Computed values

Sc5Hf2Ta3Os10 (space group R-3m, rhombohedral), (11-20) facet / DFT-r2SCAN / surface energy: 2.9 J/m2